Computed values

With DFT-r2SCAN, we obtain for MoWCoNi2Si4 (space group No. 5) (P = 16 GPa) a longest distance from Co to its first shell of neighbours of 2.491 Å and a change in volume of -6.790 %. With DFT-r2SCAN, we obtain for Ta4CoCu3Al4 (space group No. 38) (P = 10 GPa) a longest distance from Co to its first shell of neighbours of 2.854 Å and a change in volume of -4.684 %. Calculations on NbCo6Ti5 (space group No. 65) (P = 4 GPa) with DFT-r2SCAN yield a longest distance from Co to its first shell of neighbours of 3.076 Å and a change in volume of -2.274 %. With DFT-r2SCAN, we obtain for Ru3CoAgAl4 (space group No. 42) a longest distance from Co to its first shell of neighbours of 3.100 Å. With DFT-PBEsol, we obtain for CoPdNi (space group No. 44) (+1.6% equibiaxial strain in (001)) a longest distance from Co to its first shell of neighbours of 2.652 Å and a strain normal to the (001) plane of -1.394 %. With DFT-PBEsol, we obtain for TaMoIr2Co4 (space group Cmmm) (-0.75% uniaxial strain along [001]) a longest distance from Co to its first shell of neighbours of 2.643 Å and a mean transverse strain of 0.254 %. Calculations on Co5Cu (space group No. 10) (+1.5% equibiaxial strain in (010)) with DFT-PBEsol yield a longest distance from Co to its first shell of neighbours of 2.521 Å and a strain normal to the (010) plane of -1.006 %. With DFT-PBEsol, we obtain for Nb2Co7 (space group C2/m) (+0.8% biaxial strain in the (100) plane) a longest distance from Co to its first shell of neighbours of 2.756 Å and a strain normal to the (100) plane of -1.130 %. Calculations on Co2PtSiGe (space group No. 38) (P = 4 GPa) with DFT-PBEsol yield a longest distance from Co to its first shell of neighbours of 2.785 Å and a change in volume of -2.157 %. Calculations on PtCo5Al6 (space group No. 65) (P = 4 GPa) with DFT-r2SCAN yield a longest distance from Co to its first shell of neighbours of 2.870 Å and a change in volume of -2.054 %. With DFT-PBEsol, we obtain for Ca2Co2N3 (space group C2/m) (at 20 GPa) a longest distance from Co to its first shell of neighbours of 1.928 Å and a change in volume of -11.41 %. Calculations on FeCo3Pd3 (space group Imm2) (at 4 GPa) with DFT-PBEsol yield a longest distance from Co to its first shell of neighbours of 2.854 Å and a change in volume of -1.804 %.